With r2SCAN+rVV10, we obtain for B1 Cl4 K1 (P21/m) a modulus of rigidity of 4.9 GPa, a modulus of elasticity in tension of 13.0 GPa, a Poisson ratio of 0.33, a ρ of 2.01 g/cc, an incompressibility K of 12.1 GPa and a universal anisotropy factor AU of 3.7.
With r²SCAN, we obtain for Pr3NbO7 (Cmcm) a modulus of rigidity of 76.3 GPa, a modulus of elasticity in tension of 193 GPa, a Poisson ratio of 0.26, a ρ of 6.47 g/cc, an incompressibility K of 130 GPa and a universal anisotropy factor AU of 0.34.
With r2SCAN+rVV10, we obtain for C10H4N2S2 (P-1) a modulus of rigidity of 5.4 GPa, a modulus of elasticity in tension of 14.4 GPa, a Poisson ratio of 0.34, a ρ of 1.64 g/cc, an incompressibility K of 12.8 GPa and a universal anisotropy factor AU of 7.9.
With r²SCAN, we obtain for Mg2Co2Al (Immm) a modulus of rigidity of 33.6 GPa, a modulus of elasticity in tension of 89.0 GPa, a Poisson ratio of 0.32, a ρ of 4.16 g/cc, an incompressibility K of 81.1 GPa and a universal anisotropy factor AU of 1.0.
With r²SCAN, we obtain for LaYbO3 perovskite a modulus of rigidity of 68.9 GPa, a modulus of elasticity in tension of 179 GPa, a Poisson ratio of 0.30, a ρ of 8.10 g/cc, an incompressibility K of 150 GPa and a universal anisotropy factor AU of 0.07.
With r2SCAN+rVV10, we obtain for C8H22I4N2Pb (P21/c) a modulus of rigidity of 5.3 GPa, a modulus of elasticity in tension of 14.0 GPa, a Poisson ratio of 0.31, a ρ of 2.97 g/cc, an incompressibility K of 12.0 GPa and a universal anisotropy factor AU of 1.6.
Calculations on Ba1 Rh4 Si4 (I4/m) with r²SCAN yield a modulus of rigidity of 50.7 GPa, a modulus of elasticity in tension of 136 GPa, a Poisson ratio of 0.34, a ρ of 7.00 g/cc, an incompressibility K of 142 GPa and a universal anisotropy factor AU of 0.49.
Calculations on Y2Ga2Al (P4/mbm) with r²SCAN yield a modulus of rigidity of 53.8 GPa, a modulus of elasticity in tension of 131 GPa, a Poisson ratio of 0.22, a ρ of 5.26 g/cc, an incompressibility K of 78.3 GPa and a universal anisotropy factor AU of 0.43.